Compound & Symmetry & System & Functional & Remark & Result \\
\hline
4H-silicon carbide & P6$_3$mc & Si-site S ($\mathrm{S_{Si}}$), 4H polytype, charge -1, spin 1/2, on the quasi-cubic site of Si, about Cs symmetry, nucleus: Si with 4 C at 1.88 to 1.89 Å, 3.47 Å from the atom with the most spin, mean of 2 alike & PBEsol on HSE06 geometries & - & Voronoi spin population of the atom 0.003 electrons \\
monoclinic hafnia & - & Nb–In complex ($\mathrm{Nb_{Hf}}$–$\mathrm{In_{Hf}}$), charge -1, spin 1/2, about C1 symmetry, nucleus: Hf with 7 O at 2.05 to 2.25 Å, 3.4 Å from the atom with the most spin & HSE06 hybrid DFT & - & Voronoi spin population of the atom 0.006 electrons; N$_d$↑ − N$_d$↓ in the atom's PAW sphere 0.006 electrons \\
c-silicon & - & F–Se complex ($\mathrm{F_{i}}$–$\mathrm{Se_{Si}}$), charge 0, spin 1/2, about Cs symmetry, nucleus: Si with 4 Si at 2.36 to 2.37 Å, 5.83 Å from the atom with the most spin, mean of 6 alike & DD-PBE0 on HSE06 geometries & probably depends on the cell's size; sensitive to the k-mesh & Voronoi spin population of the atom 0.006 electrons \\